HfZr2CoRh2Al3 [Amm2] / r²SCAN (remark: metallic, and in good metals electrons carry most of the heat) / Pugh's ratio B/G: 2.88 / longitudinal wave velocity: 5.40 km s⁻¹ / shear wave velocity: 2.63 km s⁻¹ / Debye velocity: 2.96 km s⁻¹ / Debye temperature: 346 K / theoretical minimum κL: 0.91 W m-1 K-1
Al2(AsO4)(OH)3 [C2/m] / r²SCAN / 4p-projected electron count per As site in the occupied bands: 1.2 / arsenic 4p band centre (filled states only, valence band top at zero): -4.68 eV / 2p-projected electron count per O site in the occupied bands: 5.1 / oxygen 2p band centre (filled states only, valence band top at zero): -2.53 eV
TlV2Cl8 (thallium vanadium chloride) [C2/m] / r2SCAN+U+rVV10 / unscreened plasma frequency: 0.63 eV / vF,rms: 0.97 ×10⁵ m/s / bulk resistivity × electron mean free path: 130 ×10⁻¹⁶ Ω m² / min. plasma freq.: 0.24 eV / maximum plasma energy ħω_p: 0.88 eV / ρ × λ (best axis): 74.5 ×10⁻¹⁶ Ω m²
VSbF10 [P-1] / r2SCAN+rVV10 / shortest V–F distance: 1.68 Å / shortest Sb–F distance: 1.86 Å
Sc4CoRh2 [R-3m] / r²SCAN / log-log slope of magnetic moment versus volume: 3.07 / bulk modulus of elasticity: 102 GPa
intermetallic Li4MgCd3 [P-4m2] / r²SCAN / electric field gradient (EFG) Vzz at magnesium nuclei: -0.15 ×10²¹ V/m² / η of the EFG at Mg: 0.00 / magnitude of the Mg quadrupole coupling constant: 0.744 MHz / highest-frequency Mg NQR line: 0.223 MHz
intermetallic Au7Sn5 [P-1] / r²SCAN / N(EF) with SOC: 0.37 per eV per atom
Sc3Hf3NbN8 (scandium hafnium niobium nitride) [R-3m] / r²SCAN / ⟨ε2^inter⟩ (800–2500 nm): 3.7
TlMnSn2Cl8 [P-1] / r2SCAN+U+rVV10 / average Bader charge of Tl: 0.80 e / average Bader charge of Mn: 1.59 e / average Bader charge of Sn: 1.35 e / average Bader charge of Cl: -0.64 e
TlTmSe2 (thallium thulium selenide) [R-3m] / r2SCAN+rVV10 / bulk modulus B: 48 GPa
CuAs2O6 [C2/c] / r²SCAN / net magnetization: 0.00 μ_B/atom
TaON [C2/m] / r²SCAN / single-crystal elastic constant C44: 58.0 GPa / single-crystal elastic constant C55: 54.8 GPa / single-crystal elastic constant C66: 63.4 GPa / single-crystal elastic constant C15: -0.6 GPa / single-crystal elastic constant C25: -5.9 GPa / single-crystal elastic constant C35: -8.4 GPa